DFT results

crystal  case  method  remark  C_Q(¹⁷O) [MHz]
amorphous In-Ga-Zn oxide (In:Ga:Zn = 1:2:1)  O atom (bonded to 2 In and 2 Zn; 2.87 Å from the defect) at an O vacancy holding two H (charge 0; as two H on metals; the missing O was bonded to 2 Ga and 1 Zn; nearest metals Zn at 1.7 Å, Ga at 1.9 Å, Ga at 2.1 Å, Ga at 3.1 Å and Zn at 3.3 Å)  LAK on r2SCAN geometries  such values missed their lab check; a learned potential made the glass  3.86